Calculated properties

Calculations on a Si atom (in C2H8NSi; bonded to 2 H and N, and to O of the surface) of reacted SiH3(NMe2) (split into C2H8NSi (on O) and H (on Si)) on dried amorphous SiO2, with strained, exposed Si and 1.4 free OH per nm² (coverage 0.69 per nm²) with PBEsol ΔSCF on r²SCAN+rVV10 geometries (remark: not checked against measurements; one small patch, and a learned potential made the glass; the surface is metastable, as it has a lower form; other products may be lower) yield a core-level Si 2p3/2 binding-energy shift (relative to Si bonded to 3 H and N in gaseous SiH3(NMe2)) of 0.50 eV.